Computed values

r2SCAN+rVV10 gives Sc-doped polar orthorhombic HfO2 (Pca2₁) with Sc on 12.5% of cation sites and charge-compensating vacancies on 3.12% of O sites (film orientation (001), +2% biaxial strain, Hf28Sc4O62 simulation cell, one quasi-random structure) a d_polar, anion average, referenced to fluorite sites of 0.269 Å.